Task: estimate the r2SCAN+rVV10 result for orthorhombic lanthanum chromium selenide La₃CrSe₆ in Pnnm, #58.
Answer: enthalpy of formation -1.98 eV atom⁻¹